According to LAK, K2Li2MgZnTe4 (Cm) (remark: doubtful: it includes the strain energy of another functional's geometry) has a mixing energy relative to KLiZnTe₂ and KLiMgTe₂ in the P3m1 structure of 1.536 meV/atom.